Simulation summary

1. YGaSc3InN6 (space group Cm): DFT-PBE (remark: doubtful: it includes the strain energy of another functional's geometry) formation energy per atom -1.11 eV/atom
2. magnesium zinc chloride (MgZnCl₄) (space group C2/m, no. 12): DFT (LDA) (remark: doubtful: it includes the strain energy of another functional's geometry) formation energy per atom -1.74 eV/atom
3. strontium titanium ruthenium oxide (Sr₂TiRuO₆) (space group P4/mmm, no. 123): MACE-MPA-0 (machine-learned potential) formation energy per atom -2.60 eV/atom
4. Na2CO3 (space group C2/m): DFT-PBE formation energy per atom -1.76 eV/atom [experiment: formation enthalpy = -1130.7 kJ/mol, or -1.9531 eV/atom (298.15 K)]
5. GeBiSbTe4 (space group C2/m): DFT-PBEsol (remark: doubtful: it includes the strain energy of another functional's geometry) formation energy per atom -0.14 eV/atom
6. Sc3In2N5 (space group Immm): DFT-r2SCAN (remark: doubtful: it includes the strain energy of another functional's geometry) formation energy per atom -1.27 eV/atom
7. Sr₃HfTaNbO₉ (space group Amm2, no. 38): MACE-MPA-0 (machine-learned potential) formation energy per atom -3.14 eV/atom
8. cobalt ruthenium silicide (CoRu₂Si₆) (space group Immm, no. 71): PET-OMat-S (machine-learned potential) formation energy per atom -0.38 eV/atom